Relaxed structures from a DFT study of B on Ga's site next to S on N's site in GaN (P63mc)

They can include metastable forms and reference structures, such as a clean host or a free molecule. Learned potentials proposed many of the starting structures, and made any amorphous part.

A periodic cell (BGa77N77S, charge +1), relaxed in HSE06:
156
Lattice="11.1469 -2.7582 5.178 -1.5924 -8.2745 10.356 6.3697 -5.5163 -10.356" pbc="T T T"
N 7.972 -6.463 -8.4
Ga 6.375 -7.37 -7.77
N 4.789 -4.594 -5.852
N 9.578 -7.357 -5.812
N 6.381 -7.35 -5.824
N 12.809 -7.346 -5.804
Ga 6.391 -9.185 -5.223
Ga 4.785 -6.432 -5.197
Ga 7.976 -6.431 -5.194
Ga 11.179 -6.441 -5.178
N 6.39 -9.175 -3.265
N 9.554 -9.195 -3.226
N 12.739 -9.195 -3.227
N 15.926 -9.219 -3.222
N 4.778 -6.431 -3.236
N 7.968 -6.429 -3.236
N 11.155 -6.436 -3.225
N 3.185 -3.675 -3.232
N 6.367 -3.675 -3.235
Ga 4.773 -10.111 -2.875
Ga 7.965 -10.11 -2.595
Ga 11.148 -10.114 -2.592
Ga 14.326 -10.118 -2.597
Ga 9.559 -7.353 -2.597
Ga 12.744 -7.358 -2.592
Ga 15.936 -7.374 -2.632
Ga 6.375 -7.341 -2.609
Ga 4.776 -4.591 -2.593
Ga 7.96 -4.592 -2.592
S 4.776 -10.318 -0.599
N 8.001 -10.111 -0.639
N 11.162 -10.12 -0.64
N 14.335 -10.103 -0.648
N 9.557 -7.352 -0.639
N 12.742 -7.354 -0.639
N 3.176 -7.33 -0.646
N 6.384 -7.322 -0.645
N 4.775 -4.589 -0.638
N 7.966 -4.576 -0.635
N 11.144 -4.588 -0.627
N 3.168 -1.817 -0.638
N 6.127 -12.824 -0.518
Ga 14.296 -11.941 -0.051
Ga 11.109 -11.958 -0.008
Ga 7.874 -11.945 0.017
Ga 9.596 -9.192 0
Ga 12.745 -9.192 -0.005
Ga 4.776 -6.424 0.007
Ga 7.985 -6.4 0.001
Ga 11.152 -6.431 -0.003
Ga 14.338 -6.441 -0.009
Ga 3.18 -3.667 -0.003
Ga 6.366 -3.668 0.003
Ga 1.563 -0.934 0.013
B 4.776 -12.266 0.109
Ga 6.563 -9.082 0.073
N 4.776 -12.042 1.697
N 11.136 -11.956 1.946
N 14.303 -11.934 1.908
N 12.737 -9.192 1.949
N 1.595 -6.443 1.946
N 11.145 -6.437 1.949
N 3.189 -3.684 1.95
N 9.568 -14.718 1.958
N 7.948 -11.954 1.955
N 3.16 -9.189 1.982
N 6.389 -9.186 1.979
N 9.557 -9.195 1.952
N 4.776 -6.439 1.956
N 7.964 -6.43 1.955
N 6.375 -3.675 1.956
N 9.562 -3.656 1.979
Ga 6.357 -12.892 2.542
Ga 4.775 -10.161 2.493
Ga 9.545 -12.879 2.581
Ga 12.729 -12.869 2.579
Ga 7.98 -10.123 2.608
Ga 11.148 -10.116 2.587
Ga 14.331 -10.103 2.57
Ga 9.555 -7.355 2.59
Ga 12.739 -7.351 2.581
Ga 3.185 -7.342 2.618
Ga 6.37 -7.337 2.612
Ga 1.6 -4.607 2.586
Ga 4.783 -4.594 2.59
Ga 7.969 -4.587 2.595
Ga 11.146 -4.606 2.595
Ga 3.199 -1.85 2.593
Ga 6.39 -1.838 2.598
N 6.351 -12.871 4.5
N 9.534 -12.882 4.532
N 12.697 -12.871 4.537
N 4.773 -10.139 4.466
N 7.962 -10.12 4.547
N 11.143 -10.116 4.542
N 9.548 -7.361 4.543
N 12.739 -7.346 4.535
N 1.606 -4.609 4.54
N 4.791 -4.592 4.543
N 7.984 -4.579 4.547
N 11.147 -4.626 4.544
N 1.583 -10.113 4.557
N 3.18 -7.352 4.562
N 6.367 -7.348 4.552
N 14.571 -15.58 4.66
Ga 6.356 -9.204 5.149
Ga 12.824 -14.702 5.199
Ga 4.775 -11.955 5.168
Ga 7.944 -11.964 5.164
Ga 11.099 -11.958 5.177
Ga 3.192 -9.205 5.16
Ga 9.548 -9.196 5.181
Ga 12.721 -9.168 5.173
Ga 11.142 -6.451 5.181
Ga 1.578 -6.444 5.199
Ga 4.773 -6.43 5.189
Ga 7.965 -6.431 5.183
Ga 3.195 -3.679 5.178
Ga 6.384 -3.672 5.18
Ga 9.588 -3.69 5.193
Ga 14.135 -11.845 5.254
N 12.752 -14.71 7.138
N 7.956 -11.96 7.116
N 11.139 -11.96 7.128
N 3.185 -9.197 7.119
N 6.354 -9.202 7.105
N 9.55 -9.201 7.133
N 11.147 -6.452 7.135
N 4.756 -6.438 7.139
N 7.95 -6.444 7.135
N 1.549 -6.444 7.17
Ga 7.946 -10.121 7.743
Ga 9.545 -12.872 7.772
Ga 12.716 -12.88 7.794
Ga 1.59 -10.108 7.761
Ga 4.772 -10.112 7.768
Ga 11.149 -10.12 7.756
Ga 3.161 -7.361 7.77
Ga 6.35 -7.369 7.754
Ga 9.548 -7.361 7.761
Ga -0.06 -7.342 7.82
N 4.771 -10.103 9.726
N 7.946 -10.116 9.696
N 11.155 -10.122 9.705
N 6.337 -7.366 9.712
N 9.548 -7.352 9.724
N 3.111 -7.35 9.727
Ga 9.55 -9.221 10.292
Ga 7.963 -11.937 10.369
Ga 11.142 -11.946 10.376
Ga 3.174 -9.19 10.361
Ga 6.373 -9.199 10.369
N 9.552 -9.212 12.235
N 11.138 -11.933 12.338
N 6.406 -9.202 12.342
Ga 8.016 -10.098 12.997

A periodic cell (BGa77N77S, charge +1), relaxed in DD-r2SCAN (18.4% exact exchange):
156
Lattice="11.0986 -2.7462 5.1569 -1.5855 -8.2385 10.3138 6.342 -5.4924 -10.3138" pbc="T T T"
N 7.938 -6.434 -8.364
Ga 6.348 -7.337 -7.736
N 6.354 -7.316 -5.799
N 9.537 -7.324 -5.786
N 12.754 -7.314 -5.778
N 4.768 -4.573 -5.825
Ga 6.365 -9.144 -5.2
Ga 4.765 -6.404 -5.173
Ga 7.943 -6.403 -5.17
Ga 11.131 -6.412 -5.154
N 6.363 -9.134 -3.251
N 9.514 -9.154 -3.211
N 12.684 -9.155 -3.212
N 15.857 -9.178 -3.207
N 4.758 -6.402 -3.221
N 7.934 -6.4 -3.221
N 11.108 -6.407 -3.21
N 3.172 -3.659 -3.216
N 6.34 -3.659 -3.22
Ga 4.753 -10.066 -2.862
Ga 7.932 -10.065 -2.582
Ga 11.1 -10.07 -2.578
Ga 14.265 -10.073 -2.583
Ga 6.348 -7.309 -2.595
Ga 9.518 -7.32 -2.583
Ga 12.69 -7.326 -2.578
Ga 15.867 -7.341 -2.617
Ga 4.756 -4.571 -2.58
Ga 7.926 -4.571 -2.578
S 4.756 -10.262 -0.599
N 7.968 -10.067 -0.634
N 11.115 -10.075 -0.635
N 14.273 -10.059 -0.644
N 3.162 -7.296 -0.642
N 6.358 -7.288 -0.64
N 9.517 -7.319 -0.634
N 12.688 -7.321 -0.634
N 4.755 -4.569 -0.633
N 7.932 -4.555 -0.63
N 11.096 -4.568 -0.622
N 3.156 -1.81 -0.634
N 6.105 -12.77 -0.515
Ga 7.842 -11.892 0.018
Ga 11.062 -11.905 -0.005
Ga 14.234 -11.888 -0.049
Ga 9.556 -9.152 0.002
Ga 12.691 -9.151 -0.002
Ga 4.756 -6.395 0.009
Ga 7.952 -6.371 0.003
Ga 11.105 -6.402 -0.001
Ga 14.277 -6.413 -0.006
Ga 3.168 -3.65 0
Ga 6.34 -3.652 0.006
Ga 1.558 -0.931 0.015
B 4.756 -12.215 0.112
Ga 6.536 -9.041 0.076
N 4.756 -11.988 1.698
N 7.915 -11.901 1.949
N 11.088 -11.903 1.94
N 14.241 -11.881 1.901
N 9.516 -9.154 1.946
N 12.682 -9.151 1.944
N 1.589 -6.414 1.94
N 7.93 -6.401 1.949
N 11.097 -6.408 1.943
N 3.176 -3.668 1.944
N 9.527 -14.653 1.952
N 3.147 -9.148 1.977
N 6.362 -9.146 1.974
N 4.756 -6.411 1.95
N 6.348 -3.659 1.951
N 9.521 -3.64 1.973
Ga 6.331 -12.835 2.536
Ga 4.755 -10.116 2.488
Ga 9.505 -12.822 2.574
Ga 12.674 -12.812 2.571
Ga 7.946 -10.078 2.6
Ga 11.101 -10.071 2.579
Ga 14.27 -10.058 2.563
Ga 3.172 -7.309 2.61
Ga 6.343 -7.305 2.604
Ga 9.515 -7.323 2.582
Ga 12.684 -7.319 2.573
Ga 1.594 -4.586 2.578
Ga 4.763 -4.573 2.582
Ga 7.935 -4.567 2.586
Ga 11.098 -4.585 2.587
Ga 3.186 -1.841 2.585
Ga 6.362 -1.83 2.59
N 6.325 -12.814 4.484
N 9.493 -12.825 4.516
N 12.641 -12.814 4.52
N 1.577 -10.069 4.541
N 4.753 -10.094 4.451
N 7.928 -10.076 4.531
N 11.095 -10.072 4.526
N 3.167 -7.319 4.546
N 6.34 -7.315 4.536
N 9.507 -7.328 4.527
N 12.684 -7.313 4.519
N 1.6 -4.589 4.524
N 4.77 -4.572 4.527
N 7.949 -4.559 4.531
N 11.1 -4.605 4.528
N 14.504 -15.514 4.641
Ga 7.91 -11.911 5.146
Ga 3.179 -9.164 5.142
Ga 6.329 -9.163 5.131
Ga 12.767 -14.638 5.179
Ga 4.755 -11.903 5.15
Ga 11.051 -11.905 5.159
Ga 14.073 -11.791 5.236
Ga 9.507 -9.156 5.163
Ga 12.666 -9.126 5.154
Ga 1.572 -6.415 5.181
Ga 4.753 -6.401 5.171
Ga 7.93 -6.403 5.164
Ga 11.094 -6.422 5.163
Ga 3.182 -3.662 5.159
Ga 6.357 -3.656 5.161
Ga 9.546 -3.675 5.174
N 12.697 -14.646 7.111
N 7.922 -11.907 7.09
N 11.091 -11.907 7.101
N 3.172 -9.156 7.092
N 6.327 -9.161 7.078
N 9.509 -9.16 7.106
N 1.544 -6.415 7.143
N 4.737 -6.409 7.112
N 7.917 -6.415 7.108
N 11.099 -6.423 7.108
Ga 9.504 -12.815 7.743
Ga 1.584 -10.064 7.732
Ga 4.752 -10.068 7.739
Ga 7.912 -10.076 7.714
Ga 11.101 -10.076 7.727
Ga 3.148 -7.328 7.741
Ga 6.323 -7.336 7.725
Ga 9.507 -7.328 7.732
Ga 12.661 -12.824 7.765
Ga -0.058 -7.31 7.79
N 4.752 -10.058 9.688
N 7.913 -10.071 9.658
N 11.107 -10.077 9.668
N 3.099 -7.317 9.689
N 6.31 -7.333 9.674
N 9.507 -7.319 9.686
Ga 7.93 -11.884 10.33
Ga 11.095 -11.893 10.336
Ga 6.346 -9.158 10.329
Ga 9.509 -9.18 10.253
Ga 3.161 -9.15 10.322
N 9.511 -9.172 12.187
N 11.091 -11.881 12.29
N 6.379 -9.161 12.294
Ga 7.981 -10.054 12.946

A periodic cell (BGa77N77S, charge +1), relaxed in r2SCAN:
156
Lattice="11.1433 -2.7573 5.1844 -1.5919 -8.2718 10.3687 6.3676 -5.5145 -10.3687" pbc="T T T"
N 7.97 -6.46 -8.409
Ga 6.373 -7.367 -7.776
N 4.787 -4.592 -5.857
N 9.576 -7.354 -5.817
N 6.38 -7.346 -5.83
N 12.805 -7.343 -5.81
Ga 6.39 -9.181 -5.226
Ga 4.784 -6.43 -5.2
Ga 7.975 -6.429 -5.196
Ga 11.176 -6.438 -5.181
N 6.389 -9.171 -3.269
N 9.552 -9.191 -3.228
N 12.735 -9.192 -3.23
N 15.921 -9.215 -3.225
N 4.777 -6.428 -3.239
N 7.966 -6.426 -3.239
N 11.152 -6.433 -3.228
N 3.185 -3.674 -3.234
N 6.366 -3.673 -3.238
Ga 4.772 -10.106 -2.872
Ga 7.964 -10.106 -2.594
Ga 11.145 -10.11 -2.591
Ga 14.322 -10.114 -2.596
Ga 12.74 -7.355 -2.591
Ga 15.931 -7.371 -2.631
Ga 6.374 -7.338 -2.608
Ga 9.557 -7.349 -2.596
Ga 4.775 -4.589 -2.593
Ga 7.958 -4.589 -2.591
S 4.775 -10.302 -0.601
N 8.001 -10.108 -0.638
N 11.16 -10.116 -0.64
N 14.331 -10.099 -0.648
N 12.739 -7.351 -0.639
N 3.175 -7.325 -0.646
N 6.384 -7.317 -0.645
N 9.555 -7.349 -0.639
N 4.774 -4.587 -0.638
N 7.964 -4.573 -0.635
N 11.141 -4.586 -0.626
N 3.169 -1.817 -0.638
N 6.127 -12.82 -0.517
Ga 11.106 -11.953 -0.004
Ga 7.873 -11.941 0.02
Ga 14.292 -11.937 -0.047
Ga 9.594 -9.188 0.003
Ga 12.742 -9.188 -0.001
Ga 4.775 -6.421 0.01
Ga 7.984 -6.397 0.005
Ga 11.149 -6.428 0
Ga 14.334 -6.438 -0.005
Ga 3.18 -3.665 0.001
Ga 6.365 -3.666 0.007
Ga 1.565 -0.935 0.016
B 4.775 -12.263 0.112
Ga 6.562 -9.077 0.077
N 4.776 -12.038 1.702
N 11.133 -11.952 1.95
N 14.298 -11.929 1.911
N 1.595 -6.44 1.95
N 9.565 -14.712 1.962
N 7.947 -11.949 1.959
N 3.16 -9.185 1.987
N 6.388 -9.182 1.984
N 9.555 -9.192 1.956
N 12.733 -9.188 1.953
N 4.775 -6.437 1.96
N 7.962 -6.427 1.959
N 11.142 -6.434 1.952
N 3.189 -3.682 1.953
N 6.374 -3.673 1.96
N 9.559 -3.655 1.983
Ga 4.774 -10.158 2.5
Ga 6.356 -12.887 2.551
Ga 9.543 -12.874 2.588
Ga 12.725 -12.864 2.586
Ga 7.978 -10.119 2.615
Ga 11.146 -10.112 2.594
Ga 14.327 -10.099 2.577
Ga 9.553 -7.352 2.597
Ga 3.184 -7.338 2.624
Ga 6.368 -7.334 2.618
Ga 12.736 -7.348 2.588
Ga 1.6 -4.604 2.593
Ga 4.782 -4.592 2.597
Ga 7.967 -4.585 2.601
Ga 11.143 -4.604 2.602
Ga 3.199 -1.849 2.6
Ga 6.388 -1.837 2.605
N 6.35 -12.866 4.507
N 9.531 -12.877 4.539
N 12.692 -12.866 4.543
N 4.772 -10.135 4.473
N 11.14 -10.112 4.549
N 9.546 -7.358 4.55
N 12.735 -7.342 4.542
N 1.606 -4.607 4.547
N 1.583 -10.109 4.564
N 7.96 -10.116 4.554
N 3.18 -7.348 4.569
N 6.365 -7.345 4.559
N 4.79 -4.59 4.55
N 7.981 -4.577 4.554
N 11.144 -4.623 4.551
N 14.566 -15.576 4.667
Ga 12.82 -14.697 5.208
Ga 4.774 -11.951 5.178
Ga 7.942 -11.959 5.174
Ga 11.096 -11.953 5.188
Ga 3.192 -9.201 5.169
Ga 6.354 -9.2 5.159
Ga 9.545 -9.193 5.191
Ga 12.717 -9.163 5.183
Ga 1.578 -6.441 5.209
Ga 4.773 -6.427 5.199
Ga 7.963 -6.429 5.192
Ga 11.139 -6.449 5.191
Ga 3.194 -3.677 5.188
Ga 6.382 -3.671 5.19
Ga 9.584 -3.69 5.202
Ga 14.13 -11.839 5.264
N 12.748 -14.705 7.148
N 7.954 -11.955 7.127
N 11.136 -11.955 7.138
N 3.184 -9.193 7.128
N 6.353 -9.198 7.115
N 9.548 -9.197 7.143
N 4.756 -6.435 7.149
N 7.948 -6.441 7.145
N 11.144 -6.449 7.145
N 1.55 -6.441 7.18
Ga 9.542 -12.867 7.785
Ga 12.712 -12.875 7.807
Ga 1.591 -10.104 7.774
Ga 4.771 -10.108 7.781
Ga 7.944 -10.116 7.756
Ga 11.146 -10.116 7.77
Ga 3.161 -7.357 7.783
Ga 6.349 -7.365 7.767
Ga 9.545 -7.358 7.774
Ga -0.059 -7.339 7.833
N 4.771 -10.099 9.739
N 7.945 -10.112 9.709
N 11.152 -10.118 9.718
N 6.335 -7.363 9.725
N 3.111 -7.347 9.74
N 9.545 -7.349 9.736
Ga 9.547 -9.217 10.309
Ga 7.962 -11.932 10.386
Ga 11.139 -11.941 10.392
Ga 3.174 -9.187 10.378
Ga 6.372 -9.195 10.385
N 9.549 -9.208 12.252
N 11.135 -11.929 12.354
N 6.405 -9.198 12.358
Ga 8.014 -10.094 13.016
